DFT results

Crystal, System, Functional, Remark, Density of atomic contacts across the interface between film-side Sc and electrode-side Mo [per nm²], Shortest distance from a film scandium atom to an electrode molybdenum atom [angstrom], Mean contact distance d(Sc_film–Mo_electrode) [angstrom]
short-circuited Mo(110)/wurtzite Al₀.₆₇Sc₀.₃₃N(0001)/Mo(110) capacitor, "8 cation planes thick, ordered alloy with zigzag chains of the rarer cation, at -2% biaxial strain, bcc Mo strained to fit the film, abrupt single-domain model, at the interface that the polarization points toward", r²SCAN+rVV10, not checked against measurements; the electrode is strained by up to 6.3%, 18.8, 2.80, 3.47